Crystal	Space group	Functional	Remark	Theoretical absorption onset relative to the band gap [eV]	Energy at which direct absorption first reaches 10 per micrometre [eV]	Optical absorption coefficient for vertical transitions at a wavelength of 589 nm [per μm]	Theoretical maximum power conversion efficiency of a 0.5 μm thick solar cell from direct absorption [%]
BeZnGe2As4	I-4	r2SCAN shifted to the HSE06 gap	-	0.36	2.27	5.0	21.3
Fr2Ag2TiSe4	C222	r2SCAN+rVV10 shifted to the HSE06 gap	-	0.58	3.02	0.00	6.2
Ge₂SeS	P2₁/m, No. 11	r2SCAN+rVV10 shifted to the HSE06 gap	-	0.19	2.33	5.2	24.9
Tl₃At₂Br	Immm, No. 71	r2SCAN+rVV10 shifted to the HSE06 gap	-	0.10	3.03	0.00	15.5
AgBiO₂	P6₃/mmc, No. 194	r2SCAN shifted to the HSE06 gap + spin-orbit coupling	-	1.55	3.01	0.00	2.6
KSr₂MnBr₈	P2/m, No. 10	r2SCAN+U+rVV10 shifted to the HSE06 gap	-	0.13	1.61	3.2	23.9
Li4FeRuO6	C2	r2SCAN+U shifted to the HSE06 gap	-	0.02	2.74	0.00	11.6
GaMo₄S₈	R3m, No. 160	r2SCAN shifted to the HSE06 gap	-	0.10	1.35	8.7	21.4
Na2PbUSe4	P2/m	r2SCAN+rVV10 shifted to the HSE06 gap	-	0.37	2.64	0.083	13.7
CoGa2Se4	I-4	r2SCAN shifted to the HSE06 gap	-	0.12	2.92	0.00	7.2
Li4CeSm3S8	R-3m	r2SCAN shifted to the HSE06 gap	4f levels left out	0.45	5.16	0.00	6.1
NbHSe₂	R3m, No. 160	r2SCAN+rVV10 shifted to the HSE06 gap	-	0.64	2.81	0.00	7.9
Na₂Au₂ThTe₄	C2/m, No. 12	r2SCAN+rVV10 shifted to the HSE06 gap	-	0.54	1.93	11	11.0
LiTlSnTe2	C2/m	r2SCAN+rVV10 shifted to the HSE06 gap	-	0.53	1.87	22	16.5
Rb2PbSnBr6	P21/c	r2SCAN+rVV10 shifted to the HSE06 gap	-	0.17	2.99	0.00	15.6
Cs₂KSnBr₆	I4/m, No. 87	r2SCAN+rVV10 shifted to the HSE06 gap	-	0.19	0.87	0.00	3.2
Cs₃Sc₃SnS₈	R3̄m, No. 166	r2SCAN+rVV10 shifted to the HSE06 gap	-	0.09	3.18	1.1	24.5
CaSnIrO₆	P3̄1c, No. 163	r2SCAN shifted to the HSE06 gap	-	0.12	2.21	7.0	23.3
InSiS3	C2/m	r2SCAN+rVV10 shifted to the HSE06 gap	-	0.43	2.82	0.00	7.8
PrPdI	P3̄m1, No. 164	r2SCAN+rVV10 shifted to the HSE06 gap	4f levels left out	0.11	0.99	15	23.4
Ba₂CuPaS₅	Cmc2₁, No. 36	r2SCAN+rVV10 shifted to the HSE06 gap	-	0.14	2.67	6.2	29.4
C₁₇H₁₅N₂O₂	Cc, No. 9	r2SCAN+rVV10 shifted to the HSE06 gap	-	1.18	3.21	0.00	2.5
DyAgTe₂	P4̄2₁m, No. 113	r2SCAN+rVV10 shifted to the HSE06 gap	4f levels left out	0.50	2.54	2.8	19.5
Ta₂OTe₄Br₁₀	P1̄, No. 2	r2SCAN+rVV10 shifted to the HSE06 gap	-	0.15	1.53	9.2	28.3